Calculated properties

Ti3TeO8 (P1) was studied in r2SCAN, where its largest ωLO among the polar modes equals 963 cm-1.
Rb3Au3Sb2 (R-3m) was studied in r2SCAN and r2SCAN+rVV10, where its largest ωLO among the polar modes equals 195 cm-1.
AgMnAs2O7 (C2) was studied in r2SCAN+U and HSE06, where its largest ωLO among the polar modes equals 933 cm-1.
Within r2SCAN+U and HSE06, Lu2V2O7 (P1) is found to have a largest ωLO among the polar modes of 886 cm-1.